First-principles data

amorphous Ga-Zn oxide (Ga:Zn = 5:1), Ga atom (bonded to 5 O; 2.50 Å from the defect) at an O vacancy holding two H (charge +2; as one H on metal and a hydroxyl; the missing O was bonded to 3 Ga; nearest metals Ga at 1.8 Å, Ga at 1.9 Å, Ga at 2.2 Å, Ga at 3.4 Å and Ga at 3.7 Å); r²SCAN (remark: such values missed their lab check; a learned potential made the glass); quadrupole coupling C_Q of ⁷¹Ga: -20.1 MHz; field-gradient asymmetry η: 0.55
Ga2O3 in the amorphous phase, Ga atom (bonded to 5 O at 1.81 to 2.30 Å) (the higher in coupling of 2 such), defect-free quenched configuration #1; HSE06 on r²SCAN geometries (remark: such values missed their lab check; a learned potential made the glass); quadrupole coupling C_Q of ⁷¹Ga: 17.9 MHz